dissociation of adsorbed CH3C(CH2)NC into adsorbed CH2C(CH2)NC and H on the Ni/Si-terminated NiSi(111) surface by harmonic transition-state theory on RPBE//rev-vdW-DF2 (remark: the barrier may be far too high, as the path may not begin at the reactant's lowest pose) → log10 of the backward rate constant in site⁻¹ s⁻¹ at 300 °C and unit coverages 3.4
amorphous In-Ga-Zn oxide (In:Ga:Zn = 3:1:2), defect-free, quenched sample 5 by HSE06 ΔSCF on r2SCAN geometries (remark: such values missed their lab check; a learned potential made the glass) → change in the average core-level separation Eb(O 1s) − Eb(In 3d) compared with the In2O3 crystal 0.09 eV, shift in the mean binding-energy separation (O 1s minus Ga 2p) with respect to crystalline β-Ga2O3 -0.33 eV, change in the average core-level separation Eb(O 1s) − Eb(Zn 2p) compared with the ZnO crystal -0.28 eV
amorphous In-Ga-Zn oxide (In:Ga:Zn = 2:3:1), O atom (bonded to 3 Ga at 1.89 to 1.92 Å), defect-free, quenched sample 1 by r2SCAN with semicore states (remark: such values missed their lab check; a learned potential made the glass) → ¹⁷O quadrupolar coupling constant C_Q 5.89 MHz
dissociation of adsorbed COOH into adsorbed CO2 and H on the N/Ti-terminated TiN(100) surface by rev-vdW-DF2 → transition-state O–H bond length for the bond being broken 1.21 Å, ν‡ (magnitude of the imaginary frequency, fixed slab) 1187 cm-1, Q_ads^TS (Bader, net) -0.05 e, ΔZPE‡ (forward) -0.09 eV